First-principles data

* CeAmPo6 [Amm2]: r²SCAN+rVV10 mean Bader basin volume (Ce) 22.6 Å³, mean Bader basin volume (Am) 23.5 Å³, mean Bader basin volume (Po) 38.1 Å³
* Na4P2S6 [C2/m]: DFT (r2SCAN) mean Bader basin volume (Na) 9.5 Å³, mean Bader basin volume (P) 11.1 Å³, mean Bader basin volume (S) 35.0 Å³
* Rh2IrCu [P4/mmm]: DFT (r2SCAN) mean Bader basin volume (Rh) 14.0 Å³, mean Bader basin volume (Ir) 14.5 Å³, mean Bader basin volume (Cu) 10.9 Å³
* LiCl3 [P21/m]: r²SCAN+rVV10 mean Bader basin volume (Li) 3.6 Å³, mean Bader basin volume (Cl) 28.3 Å³
* YRh3P2 [C2/m]: DFT (r2SCAN) mean Bader basin volume (Y) 14.0 Å³, mean Bader basin volume (Rh) 16.1 Å³, mean Bader basin volume (P) 14.9 Å³
* Sc6PdSn2 [P-62m]: DFT (r2SCAN) mean Bader basin volume (Sc) 14.3 Å³, mean Bader basin volume (Pd) 38.0 Å³, mean Bader basin volume (Sn) 40.2 Å³
* NiCuAs [P4/nmm]: DFT (r2SCAN) mean Bader basin volume (Ni) 10.5 Å³, mean Bader basin volume (Cu) 11.9 Å³, mean Bader basin volume (As) 17.4 Å³
* Pd3Pt4Au2 [P3m1]: DFT (r2SCAN) mean Bader basin volume (Pd) 14.6 Å³, mean Bader basin volume (Pt) 16.4 Å³, mean Bader basin volume (Au) 16.7 Å³
* C7H13BF3N [P21/m]: r²SCAN+rVV10 mean Bader basin volume (C) 7.8 Å³, mean Bader basin volume (H) 5.9 Å³, mean Bader basin volume (B) 1.1 Å³, mean Bader basin volume (N) 7.9 Å³, mean Bader basin volume (F) 15.6 Å³
* ScZrAu6 [Pmm2]: DFT (r2SCAN) mean Bader basin volume (Sc) 10.3 Å³, mean Bader basin volume (Zr) 12.9 Å³, mean Bader basin volume (Au) 20.3 Å³
* SrCaNi [P21/m]: r²SCAN+rVV10 mean Bader basin volume (Sr) 30.1 Å³, mean Bader basin volume (Ca) 35.3 Å³, mean Bader basin volume (Ni) 34.5 Å³
* Sr8Mg3FeMo4O24 [C2/m]: r²SCAN+U mean Bader basin volume (Sr) 15.8 Å³, mean Bader basin volume (Mg) 4.5 Å³, mean Bader basin volume (Fe) 8.5 Å³, mean Bader basin volume (Mo) 8.2 Å³, mean Bader basin volume (O) 13.1 Å³
* Sr2NiPd3Ge4 [P-4m2]: DFT (r2SCAN) mean Bader basin volume (Sr) 18.0 Å³, mean Bader basin volume (Ni) 16.0 Å³, mean Bader basin volume (Pd) 21.5 Å³, mean Bader basin volume (Ge) 19.1 Å³
* CeMgGa [P-62m]: DFT (r2SCAN) mean Bader basin volume (Ce) 25.0 Å³, mean Bader basin volume (Mg) 9.3 Å³, mean Bader basin volume (Ga) 39.9 Å³
* Sc3NiN [Cmcm]: DFT (r2SCAN) mean Bader basin volume (Sc) 12.1 Å³, mean Bader basin volume (Ni) 27.9 Å³, mean Bader basin volume (N) 14.8 Å³
* Ba2Ag3ZnGa4 [P-4m2]: DFT (r2SCAN) mean Bader basin volume (Ba) 26.6 Å³, mean Bader basin volume (Ag) 24.4 Å³, mean Bader basin volume (Zn) 19.7 Å³, mean Bader basin volume (Ga) 21.4 Å³
* Sr2Cu2TeSeF2 [P4mm]: DFT (r2SCAN) mean Bader basin volume (Sr) 17.3 Å³, mean Bader basin volume (Cu) 14.4 Å³, mean Bader basin volume (Te) 35.1 Å³, mean Bader basin volume (Se) 28.3 Å³, mean Bader basin volume (F) 14.2 Å³
* NpO2(NO3)2·3H2O [P-1]: r²SCAN+rVV10 mean Bader basin volume (Np) 14.4 Å³, mean Bader basin volume (N) 5.5 Å³, mean Bader basin volume (H) 1.8 Å³, mean Bader basin volume (O) 15.4 Å³
* KCd2Zn2As2P [R-3m]: DFT (r2SCAN) mean Bader basin volume (K) 21.5 Å³, mean Bader basin volume (Cd) 21.0 Å³, mean Bader basin volume (Zn) 17.9 Å³, mean Bader basin volume (As) 32.2 Å³, mean Bader basin volume (P) 26.2 Å³
* La2Sc2CSb2 [I4/mmm]: DFT (r2SCAN) mean Bader basin volume (La) 25.3 Å³, mean Bader basin volume (Sc) 11.4 Å³, mean Bader basin volume (C) 17.8 Å³, mean Bader basin volume (Sb) 41.6 Å³
* Rb2KEuF6 [P21/c]: DFT (r2SCAN) mean Bader basin volume (Rb) 27.3 Å³, mean Bader basin volume (K) 19.4 Å³, mean Bader basin volume (Eu) 15.2 Å³, mean Bader basin volume (F) 18.7 Å³
* NaVOF4 [P21/c]: DFT (r2SCAN) mean Bader basin volume (Na) 8.7 Å³, mean Bader basin volume (V) 6.3 Å³, mean Bader basin volume (O) 16.9 Å³, mean Bader basin volume (F) 15.1 Å³
* CsCl-type ThAs: DFT (r2SCAN) mean Bader basin volume (Th) 23.4 Å³, mean Bader basin volume (As) 25.6 Å³
* YHfPt2 [P21/m]: DFT (r2SCAN) mean Bader basin volume (Y) 15.0 Å³, mean Bader basin volume (Hf) 13.3 Å³, mean Bader basin volume (Pt) 26.5 Å³
* ZrMn3B2 [P6/mmm]: DFT (r2SCAN) mean Bader basin volume (Zr) 13.7 Å³, mean Bader basin volume (Mn) 11.3 Å³, mean Bader basin volume (B) 10.3 Å³
* LiTlZnTe2 [C2/m]: r²SCAN+rVV10 mean Bader basin volume (Li) 3.8 Å³, mean Bader basin volume (Tl) 32.7 Å³, mean Bader basin volume (Zn) 17.0 Å³, mean Bader basin volume (Te) 43.8 Å³
* RbNaCo2Cl6 [C2/c]: r²SCAN+U+rVV10 mean Bader basin volume (Rb) 27.4 Å³, mean Bader basin volume (Na) 10.8 Å³, mean Bader basin volume (Co) 12.6 Å³, mean Bader basin volume (Cl) 31.0 Å³
* C20H6F12O12S4 [P-1]: r²SCAN+rVV10 mean Bader basin volume (C) 8.5 Å³, mean Bader basin volume (H) 5.7 Å³, mean Bader basin volume (O) 16.5 Å³, mean Bader basin volume (S) 5.4 Å³, mean Bader basin volume (F) 14.7 Å³
* Sr2LaZn2 [P4/mbm]: DFT (r2SCAN) mean Bader basin volume (Sr) 24.0 Å³, mean Bader basin volume (La) 41.3 Å³, mean Bader basin volume (Zn) 36.7 Å³
* BaNiAl4 [Cmcm]: DFT (r2SCAN) mean Bader basin volume (Ba) 24.4 Å³, mean Bader basin volume (Ni) 27.3 Å³, mean Bader basin volume (Al) 17.3 Å³
* YCuZnGa2 [I-4m2]: DFT (r2SCAN) mean Bader basin volume (Y) 16.3 Å³, mean Bader basin volume (Cu) 16.2 Å³, mean Bader basin volume (Zn) 16.0 Å³, mean Bader basin volume (Ga) 19.1 Å³
* Rb6HgS4 [P63mc]: r²SCAN+rVV10 mean Bader basin volume (Rb) 28.7 Å³, mean Bader basin volume (Hg) 24.2 Å³, mean Bader basin volume (S) 38.5 Å³